| Crystal | Space group | Case | Functional | Remark | Result |
|---|---|---|---|---|---|
| La4SeS3O4 | Cm, #8 | - | SevenNet-l3i5 (machine-learned potential) | - | arithmetic mean of the Voigt and Reuss shear moduli 33.81 GPa; Hill-averaged Young's modulus 89.35 GPa; max. Γ phonon freq. (computed cell) 474.6 cm^-1; mixing energy relative to LaSO and LaSeO in the Cmce structure 4.165 meV atom⁻¹; Poisson's ratio (Voigt–Reuss–Hill average) 0.321; aggregate compressional wave velocity VP 4.830 km s⁻¹ |
| CaMgIn | P-62m, #189 | - | PET-OMAD-S (machine-learned potential) | - | atomic volume 26.6 Å³ per atom |
| BaPb3Se3S | I4/mmm, #139 | - | SevenNet-0 (machine-learned potential) | doubtful: the cell and its end members may not have kept one structure | mixing energy relative to BaPb3S4 and BaPb3Se4 in the P4/mmm structure 12.30 meV atom⁻¹ |
| ordered Al0.75In0.25N | Pm-3m, #221 | - | SevenNet-0 (machine-learned potential) | - | bulk elastic modulus 194 GPa |
| CaPS3 | P2_1/c, #14 | I atom occupying a S lattice site (site 3 of 3), 1 of 24 replaced | r2SCAN-L | - | total spin moment per cell 1 μB; largest on-site spin moment 0.214 μB |
| Mo2GaC | R3m, #160 | Si atom occupying a C lattice site, 1 of 7 replaced | DFT-HSE06 | - | density of electronic states g(E) within roughly 0.4 eV on either side of the Fermi level 0.386 states/eV per atom |
| CsLaTe2 | R-3m, #166 | neutral La vacancy, relative to the pure elements, supercell of 28 atoms | DFT-PBEsol | - | energy of formation 7.51 eV |
| cation-ordered rock salt trilithium niobate | - | Al atom occupying a Nb lattice site, 1 of 4 replaced | DFT-r2SCAN | - | ΔE_sub 5.03 eV |
| Ca2MnBr6 | P-31m, #162 | neutral Ar interstitial defect, calculated in a cell of 27 atoms | PBEsol+DMFT | - | max. long-lived d moment (PM state) 4.865 μB; largest instantaneous d-shell magnetic moment 4.878 μB |
| gamma2-Mn5Al8 | - | Hg atom occupying an Al lattice site (next to 8 Al and 3 Mn), 1 of 16 replaced | DFT-PBEsol | doubtful | ΔE_sub 1.04 eV |
| BeCdHgTe3 | Cm | (010) surface, 6.5 Å film | HISS+SOC | - | valence band maximum below the vacuum level 5.75 eV |
| Sr2CoZnO2Se2 | Cm, #8 | S atom occupying an O lattice site (next to 1 Zn), 1 of 8 replaced | r2SCANh | - | computed largest spacing between adjacent energy levels near the Fermi level 2.496 eV; computed highest occupied to lowest unoccupied eigenvalue gap 2.496 eV; total spin moment per cell 0.000 μB; largest on-site spin moment 2.391 μB |
| Mg3Zr | P4/mmm | neutral Zr vacancy, 48-atom cell | DFT-HSE06 | - | density of electronic states g(E) within roughly 0.4 eV on either side of the Fermi level 0.529 states/eV per atom |
| MgPd2As | Pnma | (001) surface, 5.6 Å film | DFT-r2SCAN | - | computed band gap 0.00 eV |
| ScGaN2 | C2/m | (010) surface, 6.2 Å film | DFT-HSE06 | doubtful: the cells may differ in a second way, such as a distortion that only some of them made, so their differences needn't come from the stated change | computed smallest direct gap 1.800 eV |
| NiAs-type aluminum monophosphide | - | - | r2SCAN+SOC | - | density of electronic states g(E) within roughly 0.4 eV on either side of the Fermi level 0.150 states/eV per atom |
| Ga2GeS | I-42d, #122 | - | DFT-HSE06 | - | average electron effective mass 0.09 m_e |
| TlBr (thallous bromide) | P6_3/mmc, #194 | (11-20) face, 11.2 Å thick | DFT-HSE06 | - | valence band maximum below the vacuum level 5.64 eV |
| Ca3Pt4Ga4 | I-42m | Hg substituting for Ga, 1 in 12 | DFT-PBEsol | - | ΔE_sub 1.16 eV |
| Na5H4F | R-3m, #166 | neutral Na self-interstitial, relative to the pure elements, supercell of 30 atoms | DFT (LDA) | doubtful: it includes the strain energy of another functional's geometry | energy of formation 2.32 eV |
| K2LiAlP2 | Ibam | - | PET-OMAD-S (machine-learned potential) | - | atomic volume 22.5 Å³ per atom |
| Pb2HfRuO6 | I4/m, #87 | (100) face, 5.6 Å thick | HSEsol | doubtful: the run may have ended in a false, metastable or unconverged electronic or spin state | valence band maximum below the vacuum level 5.59 eV |
| LaCuNiGe2 | Cmme, #67 | - | HSE12 | - | density of electronic states g(E) within roughly 0.4 eV on either side of the Fermi level 0.288 states/eV per atom |
| CsK2OCl | P4/mbm, #127 | - | DFT-PBEsol | - | elastic tensor component C44 8.45 GPa; max. Γ phonon freq. (computed cell) 272.7 cm^-1; Poisson's ratio (Voigt–Reuss–Hill average) 0.259; aggregate compressional wave velocity VP 3.399 km s⁻¹; speed of sound (shear waves, polycrystal) 1.940 km s⁻¹; θD from the mean sound velocity 208.3 K |